DFT results

| formula | case | method | remark | single-layer 2D elastic constant C<sub>11</sub> [N/m] | single-layer 2D elastic constant C<sub>12</sub> [N/m] |
|---|---|---|---|---|---|
| a bilayer of α-In2Se3-type In2S3 (fourfold side up) on α-In2Se3-type In2S3 (fourfold side down) sliding from AbBcA BaCcB to AbBcA CbAaC stacking | at +2% biaxial strain, sites lettered from the bottom, anions in capitals | r2SCAN+rVV10 | not checked against measurements | 76.2 | 30.0 |